formula	symmetry	functional	result
Ca3Dy2Ge3O12	Ia-3d	r2SCAN	density ρ 5.40 g cm⁻³; E_hull (compound itself excluded from the hull) -16 meV atom⁻¹
monoclinic ordered Zn2In0.5Al0.5AsSe2	C2	r2SCAN	magnetization M 0.0 Bohr magnetons per atom
Co3Si	Fm-3m	r2SCAN	enthalpy of formation -0.2 eV atom⁻¹
tetragonal Ag15Al7Ga8PbSe32Zn	P-4	HSEsol	average volume per atom 24 Å³ per atom